Calculated properties

Calculations on ordered Hf0.25Ti0.25Zr0.5O2 (space group P1) with PBEsol0 (remark: doubtful: it includes the strain energy of another functional's geometry) yield an E_mix (ref. HfZrO4 and TiZrO4, both Pc) of 16.61 meV/atom.